First-principles data

Calculations on NaGeSb (R3m) with vdW-DF yield a heat of formation of -0.3 eV atom⁻¹.